Relaxed structures from a DFT study of C on Si's site near the interface of SiO2 on the polar faces of 4H-SiC (model 3)

They can include metastable forms and reference structures, such as a clean host or a free molecule. Learned potentials proposed many of the starting structures, and made any amorphous part.

A periodic cell (C92H8O62Si118, charge +2), relaxed in r2SCAN:
280
Lattice="11.0972 0 0 -0.4268 11.089 0 -0.2774 0.1456 26.3739" pbc="T T T"
C 4.124 4.497 0.6
C 3.299 7.487 0.592
C 0.041 0.052 0.727
C 8.035 0.795 0.655
C 5.033 1.531 0.684
C 1.973 2.167 0.72
C 10.138 3.013 0.71
C 7.135 3.769 0.658
C 1.169 5.218 0.728
C 6.32 6.715 0.748
C 5.521 9.653 0.667
C 9.305 5.969 0.767
C 0.344 8.173 0.766
C 8.518 8.984 0.79
C 2.427 10.428 0.804
Si 3.728 2.765 1.229
Si 9.763 1.268 1.261
Si 6.741 2.037 1.293
Si 0.719 3.509 1.33
Si 8.844 4.249 1.299
Si 5.85 4.989 1.289
Si 2.877 5.745 1.263
Si -0.103 6.457 1.348
Si 8.031 7.208 1.323
Si 5.023 7.949 1.295
Si 4.205 10.892 1.272
Si 2.034 8.65 1.358
Si 10.228 9.443 1.388
Si 7.179 10.193 1.352
Si 1.603 0.539 1.617
C 9.735 1.276 3.186
C 6.731 2.023 3.186
C 3.725 2.76 3.155
C 0.755 3.496 3.214
C 8.86 4.237 3.197
C 5.863 4.982 3.182
C 2.89 5.732 3.173
C -0.09 6.46 3.233
C 8.024 7.217 3.213
C 5.019 7.944 3.192
C 2.047 8.673 3.243
C 7.174 10.163 3.227
C 4.174 10.89 3.187
C 10.184 9.426 3.266
C 1.618 0.543 3.399
Si 6.306 0.3 3.838
Si 8.439 2.512 3.826
Si 5.441 3.26 3.811
Si 2.465 4.005 3.825
Si 10.564 4.74 3.849
Si 7.578 5.478 3.826
Si 4.59 6.219 3.825
Si 6.728 8.434 3.84
Si 3.35 1.05 3.877
Si 0.309 1.795 3.901
Si 1.615 6.946 3.862
Si 9.727 7.697 3.868
Si 3.751 9.171 3.852
Si 0.768 9.885 3.94
Si 8.881 10.654 3.864
C 6.305 0.293 5.732
C 8.44 2.511 5.725
C 5.445 3.255 5.711
C 2.466 4 5.727
C 10.576 4.738 5.742
C 7.582 5.475 5.723
C 4.592 6.216 5.722
C 6.727 8.427 5.734
C 3.744 9.173 5.747
C 3.333 1.044 5.764
C 0.325 1.787 5.777
C 1.616 6.952 5.753
C 9.724 7.694 5.758
C 0.765 9.901 5.81
C 8.874 10.646 5.755
Si 6.727 2.02 6.346
Si 5.871 4.982 6.347
Si 1.617 0.551 6.404
Si 9.717 1.283 6.38
Si 3.746 2.771 6.368
Si 0.763 3.512 6.383
Si 8.868 4.241 6.352
Si 2.895 5.72 6.372
Si -0.089 6.464 6.384
Si 8.012 7.199 6.364
Si 5.02 7.934 6.368
Si 2.049 8.668 6.407
Si 10.149 9.413 6.409
Si 7.161 10.147 6.367
Si 4.177 10.892 6.38
C 6.72 2.019 8.229
C 8.871 4.247 8.233
C 5.863 4.985 8.233
C 8.014 7.201 8.247
C 1.607 0.554 8.296
C 9.717 1.28 8.255
C 3.734 2.772 8.25
C 0.762 3.512 8.271
C 2.884 5.724 8.263
C -0.089 6.474 8.273
C 5.011 7.932 8.256
C 2.038 8.675 8.294
C 10.146 9.419 8.297
C 7.157 10.139 8.254
C 4.164 10.891 8.262
Si 7.157 3.752 8.841
Si 10.992 0.056 8.933
Si 8.009 0.78 8.864
Si 5.005 1.533 8.878
Si 2.043 2.281 8.925
Si 10.148 3.002 8.879
Si 4.156 4.486 8.893
Si 1.183 5.236 8.914
Si 9.301 5.976 8.88
Si 6.309 6.709 8.872
Si 3.309 7.436 8.925
Si 0.334 8.194 8.945
Si 8.446 8.913 8.92
Si 5.446 9.654 8.887
Si 2.46 10.4 8.921
C 7.998 0.771 10.733
C 7.156 3.757 10.706
C 6.313 6.714 10.749
C 10.98 0.066 10.84
C 4.989 1.534 10.762
C 2.041 2.29 10.832
C 10.144 2.994 10.757
C 4.142 4.489 10.788
C 1.171 5.241 10.81
C 9.312 5.981 10.761
C 3.294 7.433 10.834
C 8.453 8.904 10.829
C 5.437 9.648 10.77
C 2.451 10.407 10.814
C 0.335 8.211 10.861
Si 6.715 2.025 11.294
Si 8.874 4.25 11.324
Si 5.866 4.99 11.327
Si 1.601 0.562 11.449
Si 9.659 1.295 11.433
Si 0.733 3.52 11.423
Si 8.018 7.16 11.438
Si 5.016 7.92 11.402
Si 7.149 10.14 11.388
Si 4.165 10.89 11.405
Si 3.754 2.782 11.484
Si 2.864 5.703 11.482
Si -0.096 6.48 11.458
Si 2.046 8.7 11.501
Si 10.144 9.439 11.516
C 6.71 2.002 13.103
C 8.902 4.258 13.148
C 5.845 4.994 13.148
C 1.601 0.593 13.331
C 0.701 3.525 13.303
C 5.023 7.882 13.274
C 7.137 10.113 13.254
C 4.184 10.881 13.289
C 9.607 1.302 13.352
C 2.851 5.68 13.438
C -0.077 6.492 13.365
C 8.025 7.111 13.358
C 2.077 8.725 13.44
C 3.784 2.785 13.469
C 10.151 9.463 13.471
Si 6.319 0.334 13.777
Si 6.74 8.357 13.839
Si 3.354 1.025 13.937
Si 0.23 1.8 13.85
Si 8.275 2.659 13.876
Si 5.641 3.304 13.913
Si 10.509 4.774 13.902
Si 7.529 5.273 13.9
Si 4.612 6.147 13.889
Si 1.623 6.996 14.011
Si 9.707 7.691 14.013
Si 3.855 9.159 13.99
Si 8.774 10.663 13.995
Si 2.375 3.921 14.066
Si 0.795 9.998 14.075
C 7.159 3.735 15.129
O 6.443 0.541 15.389
O 0.074 1.871 15.461
O 10.236 4.891 15.539
O 4.757 5.951 15.511
H 9.7 7.659 15.496
O 6.73 8.258 15.459
O 3.41 0.836 15.561
O 4.235 9.108 15.626
O 8.465 10.669 15.625
O 2.019 3.661 15.705
O 1.657 7.169 15.657
O 0.987 10.247 15.724
H 7.16 3.717 16.215
Si 7.119 11.098 16.446
Si 0.975 2.658 16.541
Si 5.59 8.736 16.505
Si 2.367 0.178 16.604
Si 10.505 4.902 17.133
Si 4.693 6.086 17.116
Si 1.782 6.789 17.203
O 6.321 9.95 17.284
O 7.92 1.203 17.434
O 1.679 1.458 17.352
O -0.072 3.419 17.519
O 5.342 7.513 17.526
O 0.642 5.799 17.612
O 3.17 6.16 17.62
O 5.353 4.803 17.805
O 2.661 10.506 17.825
O 9.355 5.632 18.027
O 1.547 8.068 18.252
Si 7.577 1.64 18.93
O 6.994 3.143 18.936
C 0.683 8.473 19.128
Si 5.698 4.068 19.208
O -0.466 7.895 19.284
Si 9.697 6.425 19.43
Si 2.518 10.439 19.429
O 6.503 0.654 19.656
O 8.974 1.572 19.742
O 4.455 3.133 19.695
O 0.954 9.63 19.65
O 8.266 6.909 19.981
O 3.696 9.493 19.961
O 2.963 0.83 20.11
O 6.135 5.227 20.249
O 10.463 5.375 20.38
O 5.829 7.847 20.464
Si 6.831 6.611 20.718
Si 3.794 2.105 20.788
Si 4.718 8.863 21.078
Si 6.269 0.559 21.273
Si 9.037 1.727 21.343
O 1.251 7.617 21.335
O 4.983 1.45 21.666
O 9.41 3.255 21.662
O 5.562 10.115 21.708
O 2.887 2.979 21.79
Si 10.37 4.552 21.786
O 7.589 1.241 21.943
O 10.128 0.734 22
O 2.843 5.666 22.122
O 3.82 8.076 22.137
O 7.164 6.437 22.296
Si 2.402 7.251 22.325
O 0.69 4.134 22.399
Si 2.291 4.241 22.617
O 9.638 5.508 22.837
O 8.748 9.665 23.229
Si 8.249 6.026 23.409
Si 9.511 11.082 23.41
O 2.034 7.514 23.956
O -0.111 11.036 24.088
O 2.67 4.18 24.224
O 8.685 7.3 24.287
Si 8.08 8.761 24.393
O 9.057 0.825 24.475
O 7.654 5.005 24.488
O 6.474 8.647 24.513
O 7.226 2.466 24.643
O 5.232 4.019 24.618
O 3.972 9.107 24.708
O 5.958 11.135 24.661
O 4.159 6.379 24.791
Si 3.218 7.696 25.049
Si 3.907 4.798 25.088
Si 7.61 1.009 25.166
Si 6.739 3.885 25.169
Si 5.397 9.691 25.172
Si 0.809 0.392 25.538
O 1.398 1.962 25.711
O 8.567 9.442 25.778
O 1.776 10.603 25.784
H 4.759 1.662 25.959
H 9.895 3.182 25.985
H 0.846 5.36 26.002
H 6.058 6.86 26.027
H 0.067 8.323 26.041
H 9.057 6.137 26.05

A periodic cell (C92H8O62Si118, charge +2), relaxed in r2SCAN:
280
Lattice="11.0972 0 0 -0.4268 11.089 0 -0.2774 0.1456 26.3739" pbc="T T T"
C 3.245 7.495 0.532
C 8.016 0.781 0.649
C 4.119 4.502 0.563
C 5.488 9.642 0.642
C 0.02 0.048 0.727
C 5.019 1.527 0.671
C 1.951 2.17 0.713
C 10.118 3.006 0.711
C 7.133 3.761 0.662
C 1.141 5.214 0.717
C 6.297 6.706 0.731
C 9.284 5.964 0.778
C 0.314 8.17 0.767
C 8.491 8.974 0.792
C 2.401 10.419 0.806
Si 3.71 2.762 1.204
Si 2.853 5.744 1.226
Si 9.746 1.26 1.257
Si 6.729 2.028 1.286
Si 0.704 3.499 1.321
Si 8.836 4.242 1.309
Si 5.843 4.98 1.278
Si 8.01 7.2 1.325
Si 4.991 7.941 1.262
Si 2.006 8.655 1.349
Si 7.153 10.181 1.343
Si 4.179 10.888 1.258
Si -0.123 6.453 1.35
Si 10.204 9.441 1.387
Si 1.593 0.54 1.606
C 3.713 2.76 3.138
C 2.876 5.731 3.147
C 9.719 1.271 3.184
C 6.718 2.018 3.18
C 0.74 3.493 3.209
C 8.848 4.232 3.203
C 5.85 4.977 3.173
C -0.105 6.456 3.234
C 8.005 7.211 3.213
C 4.995 7.938 3.168
C 2.029 8.666 3.236
C 7.153 10.157 3.219
C 4.159 10.887 3.177
C 10.165 9.421 3.265
C 1.604 0.54 3.392
Si 6.29 0.296 3.832
Si 8.427 2.507 3.825
Si 5.428 3.255 3.802
Si 2.452 4.003 3.809
Si 10.554 4.735 3.85
Si 7.564 5.472 3.825
Si 4.574 6.214 3.81
Si 6.708 8.429 3.831
Si 3.733 9.167 3.841
Si 3.336 1.048 3.867
Si 0.297 1.791 3.895
Si 1.602 6.942 3.853
Si 9.712 7.693 3.866
Si 0.754 9.883 3.933
Si 8.864 10.649 3.859
C 6.296 0.29 5.728
C 8.432 2.508 5.725
C 5.437 3.252 5.705
C 2.458 3.998 5.717
C 10.569 4.735 5.743
C 7.572 5.471 5.723
C 4.582 6.213 5.712
C 1.607 6.948 5.748
C 6.715 8.423 5.729
C 3.735 9.169 5.74
C 3.325 1.043 5.757
C 0.316 1.784 5.775
C 9.714 7.69 5.758
C 0.756 9.897 5.806
C 8.863 10.642 5.754
Si 6.72 2.017 6.343
Si 5.862 4.979 6.343
Si 1.609 0.548 6.399
Si 9.709 1.279 6.379
Si 3.739 2.769 6.362
Si 0.757 3.51 6.38
Si 8.861 4.238 6.353
Si 2.886 5.716 6.368
Si -0.097 6.461 6.384
Si 8.003 7.196 6.363
Si 5.01 7.93 6.364
Si 2.04 8.664 6.403
Si 10.14 9.41 6.409
Si 7.151 10.143 6.365
Si 4.168 10.888 6.374
C 6.719 2.017 8.228
C 3.732 2.771 8.246
C 8.869 4.246 8.236
C 5.859 4.984 8.232
C 8.01 7.2 8.249
C 1.604 0.55 8.294
C 9.715 1.277 8.255
C 0.761 3.511 8.27
C 2.881 5.722 8.262
C -0.092 6.473 8.276
C 5.007 7.929 8.255
C 2.033 8.671 8.294
C 10.143 9.416 8.3
C 7.154 10.137 8.254
C 4.161 10.888 8.258
Si 7.154 3.75 8.841
Si 10.99 0.052 8.936
Si 8.009 0.777 8.867
Si 5.004 1.53 8.873
Si 2.042 2.277 8.921
Si 10.148 2.999 8.88
Si 4.153 4.485 8.894
Si 1.182 5.236 8.918
Si 9.301 5.976 8.887
Si 6.307 6.707 8.874
Si 3.307 7.433 8.928
Si 8.443 8.911 8.926
Si 5.445 9.651 8.888
Si 2.459 10.395 8.92
Si 0.331 8.191 8.952
C 8.003 0.769 10.74
C 7.157 3.759 10.706
C -0.115 0.063 10.845
C 4.995 1.534 10.755
C 2.046 2.285 10.826
C 10.149 2.993 10.759
C 4.142 4.491 10.791
C 1.175 5.242 10.818
C 9.318 5.985 10.772
C 6.315 6.714 10.754
C 3.297 7.432 10.839
C 8.454 8.905 10.839
C 5.443 9.647 10.773
C 2.456 10.402 10.815
C 0.336 8.21 10.873
Si 6.719 2.026 11.296
Si 8.876 4.251 11.325
Si 5.867 4.992 11.333
Si 1.606 0.559 11.448
Si 9.665 1.296 11.444
Si 0.741 3.516 11.424
Si 5.02 7.92 11.409
Si 7.151 10.141 11.404
Si 4.171 10.892 11.4
Si 3.76 2.78 11.479
Si 2.865 5.708 11.497
Si -0.089 6.481 11.484
Si 8.019 7.162 11.452
Si 2.048 8.696 11.512
Si 10.144 9.439 11.533
C 6.722 2.005 13.103
C 8.911 4.259 13.144
C 5.851 4.998 13.154
C 1.613 0.586 13.325
C 0.723 3.517 13.299
C 5.03 7.884 13.283
C 7.144 10.115 13.277
C 4.199 10.885 13.278
C 9.623 1.307 13.368
C -0.062 6.49 13.404
C 8.029 7.113 13.375
C 3.8 2.78 13.451
C 2.858 5.687 13.461
C 2.084 8.722 13.451
C 10.153 9.464 13.493
Si 6.327 0.343 13.792
Si 3.366 1.022 13.924
Si 0.254 1.797 13.861
Si 8.285 2.665 13.882
Si 5.652 3.305 13.914
Si 10.525 4.754 13.903
Si 7.539 5.273 13.907
Si 4.62 6.151 13.906
Si 6.742 8.359 13.867
Si 9.711 7.686 14.044
Si 3.861 9.17 13.986
Si 8.778 10.673 14.027
Si 2.401 3.918 14.058
Si 1.639 7.008 14.084
Si 0.805 9.995 14.08
C 7.166 3.738 15.131
O 6.449 0.58 15.403
O 3.438 0.819 15.543
O 0.155 1.849 15.475
O 10.261 4.768 15.525
O 4.763 5.962 15.529
H 9.692 7.649 15.525
O 6.71 8.255 15.49
O 4.239 9.158 15.613
O 2.105 3.633 15.691
O 1.722 7.232 15.741
O 1.012 10.234 15.723
O 8.457 10.716 15.655
H 7.18 3.737 16.217
Si 1.083 2.63 16.542
Si 5.567 8.769 16.518
Si 7.113 11.147 16.484
Si 2.41 0.144 16.592
Si 10.497 4.804 17.127
Si 4.658 6.098 17.131
Si 1.756 6.774 17.294
O 6.304 9.984 17.294
O 1.769 1.425 17.363
O 7.895 1.258 17.486
O 0.103 3.408 17.543
O 5.215 7.569 17.541
O 0.497 5.895 17.553
O 3.124 6.029 17.628
O 5.413 4.881 17.845
O 2.725 10.448 17.791
O 9.226 5.229 17.992
O 1.678 7.943 18.537
Si 7.596 1.733 18.985
O 6.974 3.222 19.051
Si 5.622 4.085 19.237
O 10.176 7.522 19.27
Si 9.517 6.099 19.391
Si 2.853 10.48 19.385
O 4.397 3.072 19.565
O 6.553 0.709 19.711
O 4.158 9.603 19.733
O 8.991 1.707 19.807
C 1.571 8.267 19.768
O 8.034 6.201 20.035
O 3.131 0.82 20.092
O 1.607 9.531 20.055
O 10.42 5.025 20.288
O 5.703 5.154 20.451
O 6.013 7.806 20.579
O 1.565 7.426 20.745
Si 3.852 2.131 20.765
Si 6.701 6.366 20.867
Si 4.943 8.924 20.987
Si 6.313 0.617 21.322
Si 9.064 1.717 21.415
O 5.039 1.539 21.695
O 2.894 2.999 21.725
Si 10.367 4.486 21.791
O 5.643 10.161 21.765
O 3.812 8.182 21.883
O 10.12 0.633 21.982
O 7.619 1.255 22.018
O 9.438 3.174 21.954
O 2.823 5.674 22.035
Si 2.551 7.249 22.173
O 7.041 6.23 22.45
O 0.709 4.172 22.454
Si 2.306 4.227 22.589
O 9.672 5.62 22.703
O 8.712 9.619 23.247
Si 8.289 5.942 23.424
Si 9.478 11.037 23.418
O 2.025 7.635 23.689
O -0.147 10.993 24.1
O 2.765 4.163 24.16
O 8.632 7.246 24.305
Si 8.032 8.711 24.399
O 9.025 0.826 24.454
O 7.93 4.816 24.514
O 6.423 8.592 24.505
O 5.356 4.253 24.577
O 3.933 9.133 24.628
O 5.957 11.085 24.636
O 7.072 2.403 24.659
O 4.029 6.429 24.699
Si 3.129 7.756 24.962
Si 3.944 4.842 25.061
Si 7.58 0.979 25.161
Si 6.804 3.881 25.175
Si 5.367 9.667 25.153
Si 0.79 0.382 25.538
O 1.364 1.955 25.692
O 8.518 9.415 25.772
O 1.742 10.57 25.774
H 4.757 1.653 25.946
H 9.871 3.18 25.986
H 0.799 5.347 25.992
H 6.047 6.849 26.009
H 0.025 8.327 26.043
H 9.04 6.122 26.063

A periodic cell (C92H8O62Si118, charge +3, net moment 1 μB), relaxed in r2SCAN:
280
Lattice="11.0972 0 0 -0.4268 11.089 0 -0.2774 0.1456 26.3739" pbc="T T T"
C 3.25 7.502 0.533
C 8.02 0.781 0.648
C 4.128 4.507 0.564
C 5.493 9.644 0.641
C 0.019 0.046 0.724
C 5.026 1.531 0.668
C 1.964 2.159 0.701
C 10.124 3.003 0.711
C 7.141 3.763 0.661
C 1.15 5.209 0.716
C 6.302 6.708 0.73
C 9.29 5.964 0.777
C 0.318 8.171 0.764
C 8.492 8.974 0.792
C 2.408 10.432 0.793
Si 3.722 2.767 1.206
Si 2.859 5.745 1.231
Si 9.744 1.26 1.262
Si 6.735 2.03 1.289
Si 0.702 3.501 1.33
Si 8.842 4.243 1.313
Si 5.852 4.983 1.282
Si 8.015 7.201 1.327
Si 4.998 7.943 1.266
Si 7.158 10.181 1.346
Si 4.191 10.892 1.261
Si -0.119 6.451 1.353
Si 2.004 8.654 1.353
Si 10.202 9.436 1.391
Si 1.581 0.536 1.614
C 3.716 2.762 3.135
C 2.88 5.733 3.147
C 9.722 1.271 3.184
C 6.722 2.019 3.18
C 0.745 3.491 3.209
C 8.853 4.233 3.204
C 5.855 4.978 3.173
C -0.101 6.456 3.233
C 8.008 7.212 3.212
C 4.999 7.939 3.168
C 2.032 8.671 3.233
C 7.156 10.158 3.219
C 4.162 10.889 3.175
C 10.167 9.422 3.264
C 1.605 0.541 3.394
Si 6.294 0.297 3.833
Si 8.429 2.507 3.827
Si 5.433 3.256 3.803
Si 2.457 4.004 3.811
Si 7.569 5.473 3.827
Si 4.579 6.215 3.812
Si 6.712 8.429 3.832
Si 3.738 9.169 3.841
Si 3.34 1.049 3.866
Si 0.297 1.791 3.9
Si 10.556 4.736 3.852
Si 1.605 6.942 3.853
Si 9.714 7.692 3.868
Si 0.754 9.882 3.936
Si 8.865 10.649 3.861
C 6.298 0.29 5.728
C 8.434 2.508 5.726
C 5.44 3.252 5.705
C 2.461 3.999 5.717
C 10.571 4.736 5.743
C 7.575 5.471 5.723
C 4.585 6.213 5.712
C 1.61 6.949 5.747
C 6.717 8.424 5.729
C 3.737 9.17 5.739
C 3.326 1.043 5.755
C 0.317 1.784 5.776
C 9.716 7.691 5.758
C 0.757 9.897 5.806
C 8.865 10.643 5.754
Si 6.723 2.017 6.344
Si 5.864 4.979 6.342
Si 1.611 0.548 6.399
Si 9.71 1.279 6.38
Si 3.741 2.769 6.361
Si 0.759 3.51 6.38
Si 8.863 4.238 6.353
Si 2.889 5.717 6.367
Si -0.095 6.462 6.382
Si 8.005 7.196 6.363
Si 5.012 7.931 6.363
Si 2.042 8.665 6.402
Si 10.141 9.41 6.409
Si 7.153 10.143 6.365
Si 4.17 10.889 6.374
C 6.721 2.017 8.229
C 3.734 2.771 8.245
C 8.87 4.246 8.237
C 5.86 4.983 8.232
C 8.011 7.201 8.25
C 1.605 0.55 8.294
C 9.716 1.277 8.257
C 0.762 3.511 8.27
C 2.882 5.722 8.26
C -0.091 6.473 8.274
C 5.008 7.93 8.255
C 2.034 8.671 8.293
C 10.143 9.417 8.301
C 7.156 10.137 8.255
C 4.162 10.887 8.258
Si 7.156 3.75 8.842
Si 10.991 0.052 8.937
Si 8.011 0.776 8.87
Si 5.007 1.529 8.871
Si 2.044 2.276 8.919
Si 10.149 2.998 8.88
Si 4.155 4.485 8.892
Si 1.183 5.235 8.914
Si 9.301 5.976 8.885
Si 6.308 6.707 8.874
Si 3.308 7.434 8.925
Si 0.332 8.192 8.95
Si 8.444 8.911 8.927
Si 5.447 9.65 8.887
Si 2.46 10.395 8.92
C 8.005 0.768 10.745
C 7.156 3.758 10.709
C -0.115 0.063 10.848
C 4.997 1.532 10.753
C 2.047 2.284 10.825
C 10.149 2.992 10.761
C 4.142 4.492 10.789
C 1.173 5.242 10.813
C 9.315 5.985 10.771
C 6.314 6.714 10.754
C 3.296 7.433 10.836
C 8.454 8.905 10.842
C 5.444 9.646 10.773
C 2.455 10.402 10.816
C 0.334 8.21 10.872
Si 6.719 2.026 11.297
Si 8.874 4.251 11.325
Si 5.864 4.993 11.335
Si 1.605 0.559 11.45
Si 0.742 3.515 11.419
Si 5.018 7.92 11.408
Si 7.15 10.14 11.408
Si 4.171 10.892 11.398
Si 9.666 1.297 11.45
Si 3.762 2.779 11.472
Si 2.863 5.71 11.488
Si -0.092 6.482 11.475
Si 8.016 7.162 11.453
Si 2.046 8.696 11.509
Si 10.143 9.44 11.534
C 6.723 2.003 13.106
C 8.91 4.258 13.147
C 5.848 5 13.159
C 1.612 0.586 13.331
C 0.728 3.516 13.296
C 5.025 7.884 13.283
C 7.142 10.112 13.285
C 4.198 10.883 13.275
C 9.625 1.307 13.382
C 3.805 2.779 13.441
C 2.853 5.689 13.449
C -0.068 6.489 13.395
C 8.025 7.113 13.378
C 2.08 8.719 13.453
C 10.152 9.463 13.498
Si 6.324 0.341 13.795
Si 3.369 1.023 13.917
Si 0.257 1.801 13.87
Si 8.283 2.664 13.886
Si 5.651 3.304 13.913
Si 10.531 4.752 13.883
Si 7.536 5.274 13.908
Si 4.61 6.152 13.901
Si 6.735 8.355 13.874
Si 2.414 3.92 14.038
Si 9.707 7.685 14.04
Si 3.855 9.17 13.979
Si 8.776 10.67 14.034
Si 1.629 7.003 14.069
Si 0.804 9.994 14.081
C 7.165 3.739 15.134
O 6.443 0.576 15.408
O 3.448 0.82 15.537
O 0.174 1.879 15.489
O 10.295 4.767 15.517
O 4.707 5.964 15.531
H 9.693 7.64 15.521
O 6.686 8.233 15.5
O 4.219 9.16 15.611
O 2.152 3.642 15.678
O 1.669 7.201 15.741
O 1.02 10.23 15.729
O 8.451 10.705 15.666
H 7.174 3.733 16.22
Si 1.146 2.637 16.532
Si 5.539 8.762 16.518
Si 7.102 11.135 16.488
Si 2.428 0.139 16.585
Si 10.517 4.783 17.103
Si 4.591 6.1 17.128
Si 1.698 6.788 17.298
O 6.289 9.971 17.297
O 1.8 1.423 17.364
O 7.886 1.243 17.498
O 5.149 7.569 17.544
O 0.227 3.468 17.556
O 0.353 6.016 17.61
O 3.049 6.017 17.64
O 5.357 4.889 17.844
O 2.741 10.441 17.789
O 9.19 5.051 17.974
O 1.629 7.97 18.545
Si 7.581 1.742 18.986
O 6.958 3.235 19.03
O 10.042 7.408 19.099
Si 5.599 4.089 19.224
Si 9.435 5.893 19.353
Si 2.897 10.499 19.376
O 4.385 3.083 19.579
O 6.542 0.728 19.729
O 4.199 9.617 19.722
O 8.975 1.74 19.816
C 1.613 8.288 19.784
O 8.034 6.24 20.026
O 3.15 0.828 20.092
O 1.672 9.541 20.083
O 10.409 4.987 20.293
O 5.712 5.164 20.435
O 6.035 7.824 20.588
O 1.563 7.432 20.746
Si 3.852 2.139 20.78
Si 6.685 6.374 20.876
Si 4.956 8.94 20.991
Si 6.308 0.632 21.342
Si 9.06 1.715 21.424
O 5.037 1.556 21.717
O 2.881 2.999 21.732
Si 10.371 4.473 21.824
O 5.644 10.174 21.781
O 3.818 8.184 21.863
O 10.115 0.623 21.973
O 7.618 1.264 22.032
O 9.447 3.166 21.981
O 2.833 5.678 22.03
Si 2.566 7.251 22.184
O 7.049 6.219 22.443
O 0.718 4.194 22.466
Si 2.319 4.233 22.6
O 9.669 5.638 22.68
O 8.716 9.613 23.243
Si 8.292 5.94 23.431
Si 9.476 11.034 23.418
O 2.033 7.641 23.689
O -0.144 10.996 24.096
O 2.777 4.169 24.165
O 8.63 7.246 24.302
O 9.028 0.827 24.45
Si 8.031 8.713 24.401
O 7.949 4.803 24.506
O 6.421 8.593 24.498
O 5.371 4.269 24.574
O 3.933 9.139 24.626
O 5.962 11.085 24.633
O 7.072 2.403 24.658
O 4.035 6.435 24.696
Si 3.137 7.761 24.969
Si 3.958 4.85 25.067
Si 7.582 0.98 25.163
Si 6.813 3.88 25.178
Si 5.369 9.67 25.154
Si 0.776 0.381 25.54
O 1.382 1.952 25.697
O 8.52 9.417 25.769
O 1.756 10.601 25.776
H 4.765 1.657 25.943
H 9.875 3.18 25.986
H 0.807 5.341 25.991
H 6.051 6.852 26.008
H 0.025 8.325 26.039
H 9.046 6.121 26.062
